DFT results

Ti5Ge3 in No. 193 by r2SCAN => single-axis rms displacement u_rms (Ti, 298 K) 0.068 Å, single-axis rms displacement u_rms (Ge, 298 K) 0.066 Å
ScAlCO in No. 186 by r2SCAN => per-axis u_rms of C at T = 0 K 5.1 pm, per-axis u_rms of C at T = 300 K 6.1 pm, per-axis u_rms of O at T = 0 K 5.2 pm, per-axis u_rms of O at T = 300 K 6.6 pm, per-axis u_rms of Al at T = 0 K 4.3 pm, per-axis u_rms of Al at T = 300 K 5.8 pm
BaIrCuAl5 in No. 44 by PBEsol + SOC => Drude plasma energy 4.2 eV, r.m.s. band velocity at the Fermi level 0.66 ×10⁶ m/s, logarithmic average phonon frequency ω_log 18 meV, Allen–Dynes root-mean-square phonon frequency ω_2 22 meV, electron-phonon coupling constant λ times mean square phonon energy 150 meV², phonon energy ħω where cumulative λ(ω) reaches λ/2 18 meV
FeTeS in No. 31, temperature: 600 K by r2SCAN => median free path of the heat carriers 29 nm, κ-weighted median phonon speed 3.2 km/s, median phonon scattering time for heat-carrying modes 8.7 ps
Ba2CuO3 in No. 71, Cu 2p3/2 photoelectron line by HSE06 => binding energy relative to the valence band maximum 929.78 eV
sulvanite Cu3NbTe4 in P-43m by r2SCAN+rVV10 => first moment of the normalized copper partial phonon density of states 139 cm-1, first moment of the normalized niobium partial phonon density of states 209 cm-1, first moment of the normalized tellurium partial phonon density of states 121 cm-1
La2FeAlO6 in No. 148 by r2SCAN+U => root-mean-square displacement of lanthanum along the c axis at 298 K 0.074 Å, root-mean-square displacement of lanthanum perpendicular to the c axis at 298 K 0.070 Å, root-mean-square displacement of iron along the c axis at 298 K 0.060 Å, root-mean-square displacement of iron perpendicular to the c axis at 298 K 0.060 Å, root-mean-square displacement of aluminum along the c axis at 298 K 0.058 Å, root-mean-square displacement of aluminum perpendicular to the c axis at 298 K 0.059 Å
CsNaHfO3 in No. 63, temperature: 300 K by r2SCAN => upper cut-off frequency enclosing 50% of the integrated spectral thermal conductivity κ(ω) 46 cm-1, upper cut-off frequency enclosing 90% of the integrated spectral thermal conductivity κ(ω) 389 cm-1
Ag2F5 in No. 2 by r2SCAN (remark: without LO-TO splitting) => highest Γ-point phonon frequency 578 cm-1
Sr2YAgSe4 in P2/m by r2SCAN+rVV10 => vibrational free energy at 50 K 20 meV/atom, vibrational free energy at 100 K 13 meV/atom, vibrational free energy at 200 K -15 meV/atom, vibrational free energy at 298 K -55 meV/atom, vibrational free energy at 600 K -221 meV/atom, vibrational free energy at 1000 K -500 meV/atom
Li2CaSiO4 in I-42m, holes by HSE06 + SOC => thermoelectric power at 900 K and a carrier density of 1e+18 cm⁻³ 848 μV/K, thermoelectric power at 900 K and a carrier density of 1e+19 cm⁻³ 649 μV/K, thermoelectric power at 900 K and a carrier density of 1e+20 cm⁻³ 452 μV/K, thermoelectric power at 900 K and a carrier density of 1e+21 cm⁻³ 264 μV/K
BaYSe2F in No. 123 by r2SCAN+rVV10 (remark: without LO-TO splitting) => highest Γ-point phonon frequency 441 cm-1
CaZnNiF6 in No. 102 by r2SCAN+U => magnetic moment 0.00 μB/atom
BiCuZrS4 in No. 74 by HSE06 + SOC => undoped Seebeck coefficient at 600 K -75 μV/K, undoped Seebeck coefficient at 900 K -68 μV/K
Sc2MgIr4Ga in No. 123 by r2SCAN => median phonon energy weighted by contribution to the resistivity at 77 K 13 meV
BiGa2OF7 in No. 44 by HSE06 => electronic contribution to the dielectric constant 2.50, index of refraction (n) 1.58, Δn 0.039, normal-incidence reflectance below the band gap 0.051, α_e 12.4 Å³ per formula unit
In4Se3 (tetraindium triselenide) in No. 58 by r2SCAN+rVV10 and r2SCAN => electron Fröhlich coupling constant 0.440, polaron binding energy for electrons 7.0 meV, polaron mass for electrons 0.13 m_0, Fröhlich polaron coupling constant for holes 0.903, hole polaron stabilization energy 15 meV, effective longitudinal optical phonon frequency 16 meV
CdZn4Te4Se in No. 44, Te 3d5/2 photoelectron line by HSE06 => binding energy relative to the valence band maximum 569.05 eV
MnV2Se4S2 in No. 160 by r2SCAN+rVV10 => averaged Mn self-IFC 159 N/m, averaged V self-IFC 215 N/m, averaged Se self-IFC 140 N/m, averaged S self-IFC 96 N/m
Cs2P2S6 in No. 71 by r2SCAN+rVV10 => root-mean-square displacement of sulfur atoms along a at 298 K 0.152 Å, b-axis RMS displacement of S at 298 K 0.186 Å, root-mean-square displacement of sulfur along the c axis at 298 K 0.158 Å
Cu4Al in No. 198 by r2SCAN + SOC (remark: The undoped crystal's own electrons and holes change the coefficient by 10 μV/K or more up to 10²¹ per cm³ at 300 K, up to 10²¹ at 600 K and up to 10²¹ at 900 K, and the second set's often at heavier doping and lower temperature too. Those values hang on the overlap, and on giving electrons and holes the same relaxation time. r2SCAN can close a real gap. HSE06 gives these bands no gap) => intrinsic carrier density at 300 K 3.1e+21 per cm³, intrinsic carrier density at 600 K 3.1e+21 per cm³, intrinsic carrier density at 900 K 3.1e+21 per cm³
Bi2Cu2O2TeS in No. 99, p-type carriers by r2SCAN + SOC (remark: The undoped crystal's own electrons and holes change the coefficient by 10 μV/K or more up to 10²⁰ per cm³ at 300 K, up to 10²⁰ at 600 K and up to 10²¹ at 900 K, and the second set's often at heavier doping and lower temperature too. Those values hang on the gap, and on giving electrons and holes the same relaxation time. r2SCAN usually makes a gap too narrow. HSE06 gives these bands a gap of 0.27 eV) => thermoelectric power at 300 K and a carrier density of 1e+18 cm⁻³ 48 μV/K, thermoelectric power at 300 K and a carrier density of 1e+19 cm⁻³ 137 μV/K, thermoelectric power at 300 K and a carrier density of 1e+20 cm⁻³ 236 μV/K, thermoelectric power at 300 K and a carrier density of 1e+21 cm⁻³ 75 μV/K
CaIn2SnTe4 in No. 10, temperature: 300 K by r2SCAN+rVV10 (remark: metallic, and in good metals electrons carry most of the heat; the lattice part leaves out scattering by electrons, so may be too high) => κ_L ∥ a (within one 100 nm grain) 1.2 W/mK, lattice contribution to the thermal conductivity along b within one grain of size 100 nm 1.2 W/mK, c-axis lattice thermal conductivity of a single 100 nm grain 1.3 W/mK
MgZrN2 in I41/amd, holes by HSE06 + SOC => thermoelectric power at 600 K and a carrier density of 1e+18 cm⁻³ 624 μV/K, thermoelectric power at 600 K and a carrier density of 1e+19 cm⁻³ 427 μV/K, thermoelectric power at 600 K and a carrier density of 1e+20 cm⁻³ 239 μV/K, thermoelectric power at 600 K and a carrier density of 1e+21 cm⁻³ 96 μV/K